When CoB2 (P63/mmc) is calculated with DFT-r2SCAN, the V/N is 7.6 Å³/atom.